Computed values

amorphous SiO₂ with 4.1 OH/nm², reaction O-[C3H9Si]* + RuCp2 → O-Ru(C5H5)* + [C3H9Si]C5H5 (RuCp2 = bis(cyclopentadienyl)ruthenium) at a full inhibitor layer of (dimethylamino)trimethylsilane (bound by SiMe3(NMe2) + H* → SiC3H9* + C2H7N; 2.8 per nm²), less one molecule per cell,, 1.45 nm² cell, gas at 10 Pa | transition-state theory on rev-vdW-DF2//r2SCAN+rVV10 (remark: not checked against measurements; a higher saddle may lie on the way; an unconfirmed saddle; one patch of a glass that a learned potential made; the slab has a lower form; with estimated vibrations) | log10 of net reaction events per site per second at 150 °C, disregarding competing reactions: -40.6 | log10 of net reaction events per site per second at 250 °C, disregarding competing reactions: -33.0 | log10 of net reaction events per site per second at 350 °C, disregarding competing reactions: -27.8